formula, symmetry, method, result
gersdorffite-P213 (nickel arsenide sulfide), -, r2SCAN, mean Bader charge (Ni) 0.38 e; mean Bader charge (As) 0.27 e; mean Bader charge (S) -0.64 e
Y2Zn2In3, No. 63, r2SCAN, mean interband ε2 from 800 to 2500 nm 33
ZrAt2Cl, Cmcm, r2SCAN+rVV10, field gradient Vzz (Cl) -3.57 ×10²¹ V/m²; field gradient's asymmetry (Cl) 0.24; quadrupole coupling size (Cl) 7.06 MHz; highest NQR line (Cl) 3.57 MHz
BaPt4Si12, No. 204, r2SCAN, colour CIELAB (L*) 71; colour CIELAB (a*) 2; colour CIELAB (b*) -2; colour CIELAB (C*) 3
Sc2Mg3Pd4, No. 164, r2SCAN, interband ε2 (0.5 eV) 92; interband ε2 (0.75 eV) 44; interband ε2 (1 eV) 20; interband ε2 (1.25 eV) 14; interband ε2 (1.5 eV) 8.9; interband ε2 (2 eV) 7.9
RuBi4Br2, C2/m, r2SCAN+rVV10 shifted to the HSE06 gap, refractive index at long wavelengths 3.37; electronic permittivity 11.4; refractive index at 589 nm 4.08; birefringence at long wavelengths 0.263; birefringence at 589 nm 0.307; onset of direct absorption at 1 per μm 1.39 eV
Cs2RbK2ReO6, C2/m, r2SCAN, electron effective mass 1.00 electron masses
Sr3TiV2O9, No. 5, r2SCAN+U, electron mass (along b) 0.55 m_e; electron mass (at 20° from [101]) 0.96 m_e; electron mass (along [10−1]) 41 m_e
RbCuPaTe4, P21/m, HSE06, calculated band gap with spin-orbit coupling 0.00 eV
CaPd4Au8, No. 139, r2SCAN, states at the Fermi level per eV per atom of its element (Ca 3d) 0.15; states at the Fermi level per eV per atom of its element (Pd 4d) 0.35; states at the Fermi level per eV per atom of its element (Au 5d) 0.11
Sc5Hf5Ge6, No. 38, r2SCAN, states at Fermi level with spin-orbit coupling 0.40 per eV per atom
BiCuS2, No. 6, r2SCAN shifted to the HSE06 gap, calculated onset above band gap 0.43 eV; onset of direct absorption at 10 per μm 2.02 eV; direct absorption at 589 nm 12 per μm; efficiency of an ideal solar cell 0.5 μm thick by direct absorption 20.1 %
Ba4Pb2Zn4B14O31, No. 1, r2SCAN, elastic constant (C11) 135 GPa; elastic constant (C12) 43.1 GPa; elastic constant (C13) 23.8 GPa; elastic constant (C22) 158 GPa; elastic constant (C23) 19.0 GPa; elastic constant (C33) 90.8 GPa
Ba4Hf3O10, No. 139, HSE06, calculated band gap 5.19 eV
V8Zn2C3N3, No. 164, r2SCAN, nearest neighbours (V–N) 1.97 Å; nearest neighbours (V–C) 1.98 Å; nearest neighbours (V–Zn) 2.74 Å
Rh2ZnIn, No. 225, r2SCAN, "electrons per atom (filled shells, In 5p) 2.3; band centre from the Fermi level (filled shells, In 5p) -3.69 eV"